DFT results

When tetragonal ZnBa2N2 in I4/mmm (ε_biax = -3% in the (100) plane) is calculated with DFT (LDA) (remark: without LO-TO splitting), the highest-frequency Γ mode without LO–TO splitting is 689 1/cm.
We ran vdW-DF2 on tetragonal MoReO6 in P4mm (remark: without LO-TO splitting) and found that its highest-frequency Γ mode without LO–TO splitting is 878 1/cm.
We ran DFT-r2SCAN on β-tungsten monoboride and found that its maximum distance from B to its first-shell neighbors is 1.864 Å.
We ran DFT-PBEsol on cubic germanium in Ia-3 (external pressure of 2.5 GPa) (remark: doubtful: it includes the strain energy of another functional's geometry) and found that its ΔH relative to R-3 is 7.200 meV/atom.
We ran DFT-PBEsol on trigonal Al2PAs in P3m1 (ε_biax = -4.5% in the (11-20) plane) and found that its lowest zone-centre optic mode frequency (negative when imaginary) is 39.68 1/cm.
When cubic AlNiReLu in F-43m is calculated with DFT-PBEsol, the unit-cell parameter a is 6.271 Å, the ρ is 12.04 g/cm3, the avg. NN distance r_NN is 2.715 Å, the d_min(Al–first shell) is 2.715 Å and the maximum distance from Al to its first-shell neighbors is 2.715 Å.
We ran DFT-r2SCAN on a two-dimensional structure of PtHfSSe3 (remark: doubtful) and found that its ionisation energy is 5.71 eV.
When monoclinic Nb2Ta4N3 in C2/m is calculated with DFT-PBEsol, the ΔH_f is -1.09 eV atom⁻¹.